[DFT-r2SCAN] Nb-Al compound NbAl [Cmmm]: magnetization M = 0.0 μB/atom
[DFT-r2SCAN] zinc cobalt oxide (Zn2Co3O8) [C2/m] (remark: the magnetic order is undecided): magnetization M = 0.2 μB/atom
[r²SCAN+rVV10] neodymium indium telluride (Nd5InTe4) [I4/m] (remark: 4f moments left out): magnetization M = 0.0 μB/atom
[DFT-r2SCAN] titanium ruthenium germanide (TiRuGe) [Ima2]: magnetization M = 0.0 μB/atom
[r²SCAN+rVV10] cesium cadmium telluride (Cs3CdTe3) [P-1]: magnetization M = 0.0 μB/atom
[DFT-HSE06] bismuth indium selenide (BiInSe) [Pnma]: magnetization M = 0.0 μB/atom
[DFT-r2SCAN] Tl2MgSiTe4 [I-42m]: magnetization M = 0.0 μB/atom
[r²SCAN0] Sr16RuSi7O32 [P1]: magnetization M = 0.0 μB/atom
[r²SCAN+rVV10] yttrium cobalt boride (Y5Co2B6) [R-3m]: magnetization M = 0.0 μB/atom
[r²SCAN+rVV10] scandium oxide (Sc4O5) [I4/m]: magnetization M = 0.0 μB/atom
[DFT-r2SCAN] Ni-Ir compound Ni2Ir [Cmcm]: magnetization M = 0.7 μB/atom
[r²SCAN+U] hafnium vanadium oxide (HfV3O9) [Cc] (remark: the magnetic order is undecided): magnetization M = 0.1 μB/atom